Simulation summary

Calculations on TiPtZn [P6<sub>3</sub>/mmc] with r²SCAN yield a unscreened plasma energy of free electrons of 3.85 eV, a least unscreened plasma energy over polarisations of 3.54 eV, a lowest plasmon of 12.59 eV, a plasmonic quality −ε1/ε2 at 633 nm of 0.18, a sunlight absorbed by an opaque piece of 37 % and a daylight through a 10 nm film of 18 %.

With r²SCAN, we obtain for W3B2 [P4/mbm] a bulk modulus of 350 GPa.